DFT results

| crystal | space group | system | method | DOS near EF (about ±0.4 eV) [states/eV per atom] |
|---|---|---|---|---|
| L12 TaRh3 | Pm-3m | Sn_Rh defect, sublattice concentration 1/24 | hybrid DFT (HSE06) | 0.365 |
| hexagonal Au1 In1 Mg1 | P-62m | neutral Au_Mg defect, calculated in a cell of 27 atoms | SCAN+rVV10 | 0.297 |
| orthorhombic Rh5 Sr2 Zn5 | Pmmm | Na_Sr defect (next to 12 Rh and 6 Zn), sublattice concentration 1/4 | DFT-PBEsol | 0.669 |
| tetragonal Al1 Cr1 Cu1 | P4/nmm | - | HISS | 0.247 |